V3B2 (P4/mbm, no. 127) by DFT-r2SCAN -> elongation of the equilibrium shape 1, flatness of the equilibrium shape 1.06, share of the equilibrium shape on its main form of face 38 %, mean surface energy of the equilibrium shape 3.73 J/m², formation energy of a 5 nm particle -0.512 eV per atom, sphericity of the equilibrium shape 0.96